La2N (R-3m) | r2SCAN | bandwidth of hyperbolic dispersion 0.00 eV | chroma √(a*² + b*²) 26 | lightness in CIE L*a*b* colour space 76 | color coordinate a* 0.00 | b* (yellowness/blueness) 26 | smallest eigenvalue of the plasma frequency tensor 2.39 eV
Ti2VMo2 (I4/mmm, tetragonal) | r2SCAN+rVV10 | bandwidth of hyperbolic dispersion 0.00 eV | chroma √(a*² + b*²) 4 | lightness in CIE L*a*b* colour space 81 | color coordinate a* 1 | b* (yellowness/blueness) 4 | smallest eigenvalue of the plasma frequency tensor 3.04 eV
HfTi3N (Pmn21, orthorhombic) | r2SCAN+rVV10 | bandwidth of hyperbolic dispersion 0.00 eV | chroma √(a*² + b*²) 6 | lightness in CIE L*a*b* colour space 78 | color coordinate a* -1 | b* (yellowness/blueness) 6 | smallest eigenvalue of the plasma frequency tensor 1.19 eV
LuYGa6 (P63/mmc, hexagonal) | r2SCAN | bandwidth of hyperbolic dispersion 0.00 eV | chroma √(a*² + b*²) 2 | lightness in CIE L*a*b* colour space 88.2 | color coordinate a* -1 | b* (yellowness/blueness) 2 | smallest eigenvalue of the plasma frequency tensor 4.85 eV
HfTaPt6 (P63/mmc, hexagonal) | r2SCAN | bandwidth of hyperbolic dispersion 0.00 eV | chroma √(a*² + b*²) 8 | lightness in CIE L*a*b* colour space 77 | color coordinate a* 4 | b* (yellowness/blueness) -6 | smallest eigenvalue of the plasma frequency tensor 2.12 eV
Na8Cd (I4/mmm, tetragonal) | r2SCAN+rVV10 | bandwidth of hyperbolic dispersion 0.00 eV | chroma √(a*² + b*²) 1 | lightness in CIE L*a*b* colour space 96 | color coordinate a* 0.00 | b* (yellowness/blueness) 1 | smallest eigenvalue of the plasma frequency tensor 4.46 eV
Th2PtAs2 (P63/mmc, hexagonal) | r2SCAN | bandwidth of hyperbolic dispersion 0.00 eV | chroma √(a*² + b*²) 3 | lightness in CIE L*a*b* colour space 68 | color coordinate a* 2 | b* (yellowness/blueness) 3 | smallest eigenvalue of the plasma frequency tensor 1.85 eV
Nd11Au4In9 (Cmmm) | r2SCAN | bandwidth of hyperbolic dispersion 0.00 eV | chroma √(a*² + b*²) 1 | lightness in CIE L*a*b* colour space 79 | color coordinate a* 0.00 | b* (yellowness/blueness) -1 | smallest eigenvalue of the plasma frequency tensor 1.41 eV
Ta2Se (P4/nmm, tetragonal) | r2SCAN | bandwidth of hyperbolic dispersion 0.00 eV | chroma √(a*² + b*²) 6 | lightness in CIE L*a*b* colour space 73 | color coordinate a* 4 | b* (yellowness/blueness) 4 | smallest eigenvalue of the plasma frequency tensor 2.20 eV
Fe6CoAl (R-3m, rhombohedral) | r2SCAN | bandwidth of hyperbolic dispersion 0.00 eV | chroma √(a*² + b*²) 2 | lightness in CIE L*a*b* colour space 78 | color coordinate a* 1 | b* (yellowness/blueness) 2 | smallest eigenvalue of the plasma frequency tensor 4.74 eV
TiVC2 (R-3m, rhombohedral) | r2SCAN | bandwidth of hyperbolic dispersion 0.00 eV | chroma √(a*² + b*²) 7 | lightness in CIE L*a*b* colour space 74 | color coordinate a* 0.00 | b* (yellowness/blueness) -7.1 | smallest eigenvalue of the plasma frequency tensor 4.78 eV
Zr5Sb3S (P63/mcm, hexagonal) | r2SCAN | bandwidth of hyperbolic dispersion 0.00 eV | chroma √(a*² + b*²) 10 | lightness in CIE L*a*b* colour space 77 | color coordinate a* 3 | b* (yellowness/blueness) 9 | smallest eigenvalue of the plasma frequency tensor 2.41 eV
ordered Hf0.25Ti0.75C (Cmmm, orthorhombic) | r2SCAN | bandwidth of hyperbolic dispersion 0.00 eV | chroma √(a*² + b*²) 2 | lightness in CIE L*a*b* colour space 73 | color coordinate a* 1 | b* (yellowness/blueness) 1 | smallest eigenvalue of the plasma frequency tensor 3.65 eV
SrZnSn (P63/mmc) | r2SCAN | bandwidth of hyperbolic dispersion 0.00 eV | chroma √(a*² + b*²) 15 | lightness in CIE L*a*b* colour space 78 | color coordinate a* -1 | b* (yellowness/blueness) 15 | solar-weighted absorptance of a planar surface 50 %
TiTaMo (I4mm, tetragonal) | r2SCAN+rVV10 | bandwidth of hyperbolic dispersion 0.00 eV | chroma √(a*² + b*²) 1 | lightness in CIE L*a*b* colour space 79 | color coordinate a* 0.00 | b* (yellowness/blueness) 1 | smallest eigenvalue of the plasma frequency tensor 3.82 eV
ordered ErTe0.5Se0.5 (R3m, rhombohedral) | r2SCAN+rVV10 | bandwidth of hyperbolic dispersion 0.00 eV | chroma √(a*² + b*²) 32 | lightness in CIE L*a*b* colour space 74 | color coordinate a* 8 | b* (yellowness/blueness) 31 | solar-weighted absorptance of a planar surface 50 %
BaZnGa (P-6m2, hexagonal) | r2SCAN | bandwidth of hyperbolic dispersion 0.04 eV | chroma √(a*² + b*²) 13 | lightness in CIE L*a*b* colour space 76 | color coordinate a* 6 | b* (yellowness/blueness) 11 | smallest eigenvalue of the plasma frequency tensor 2.01 eV
Ta3SiN (Cmcm) | r2SCAN | bandwidth of hyperbolic dispersion 0.00 eV | chroma √(a*² + b*²) 3 | lightness in CIE L*a*b* colour space 77 | color coordinate a* 3 | b* (yellowness/blueness) 0.0 | smallest eigenvalue of the plasma frequency tensor 2.56 eV
Sc3Mg4Al (Im-3m, cubic) | r2SCAN | bandwidth of hyperbolic dispersion 0.00 eV | chroma √(a*² + b*²) 1 | lightness in CIE L*a*b* colour space 80 | color coordinate a* 1 | b* (yellowness/blueness) 0.0 | smallest eigenvalue of the plasma frequency tensor 3.73 eV
Nb2CrB2 (P4/mbm, tetragonal) | r2SCAN | bandwidth of hyperbolic dispersion 0.00 eV | chroma √(a*² + b*²) 3 | lightness in CIE L*a*b* colour space 79 | color coordinate a* 0.00 | b* (yellowness/blueness) 3 | smallest eigenvalue of the plasma frequency tensor 2.79 eV
Fe8Al (I4/mmm, tetragonal) | r2SCAN | bandwidth of hyperbolic dispersion 0.00 eV | chroma √(a*² + b*²) 5 | lightness in CIE L*a*b* colour space 79 | color coordinate a* -2 | b* (yellowness/blueness) 4 | smallest eigenvalue of the plasma frequency tensor 5.22 eV
Sb8Te3 (R-3m, rhombohedral) | r2SCAN+rVV10 | bandwidth of hyperbolic dispersion 0.00 eV | chroma √(a*² + b*²) 3 | lightness in CIE L*a*b* colour space 89 | color coordinate a* 0.00 | b* (yellowness/blueness) -3 | solar-weighted absorptance of a planar surface 31 %
AlB2-type NbB2 | r2SCAN | bandwidth of hyperbolic dispersion 0.00 eV | chroma √(a*² + b*²) 7 | lightness in CIE L*a*b* colour space 87 | color coordinate a* -4 | b* (yellowness/blueness) 6.1 | smallest eigenvalue of the plasma frequency tensor 8.53 eV
La2YO3 (P-3m1, trigonal) | r2SCAN | bandwidth of hyperbolic dispersion 0.00 eV | chroma √(a*² + b*²) 25 | lightness in CIE L*a*b* colour space 88 | color coordinate a* -9 | b* (yellowness/blueness) 24 | smallest eigenvalue of the plasma frequency tensor 4.57 eV